Computed values

r2SCAN on HSE06 geometries predicts that interstitial Ir in diamond cubic Si in Fd-3m (charge 0, spin 1/2, about Cs symmetry, nucleus: Si with 1 Ir at 2.33 Å and 4 Si at 2.33 to 2.60 Å, with the most spin) (remark: the isotropic part lacks core polarization) has an isotropic ²⁹Si hyperfine coupling a of -37.6 MHz and an axial ²⁹Si hyperfine coupling b (A∥ = a + 2b) of -22.4 MHz.